Simulation summary

YMn2Si [R3m], neutral Mn vacancy (V(Mn)) (site 1 of 2), 32-atom cell, from the pure elements by DFT-r2SCAN → E_form 1.01 eV
In9GaSn2 [P4/mmm], neutral Sn-on-In antisite (site 2 of 4), 24-atom cell by DFT-HSE06 → mean density of states in a window of roughly ±0.4 eV centred on E_F 0.445 states/eV per atom